DFT results

[DFT (PBEsol)] Co2GeSi in C2/m, (100) surface, 5.8 Å film: vacuum work function = 4.50 eV
[DFT (PBEsol)] Ni2InSb in No. 31, (100) surface, thickness t = 3.8 Å: vacuum work function = 4.30 eV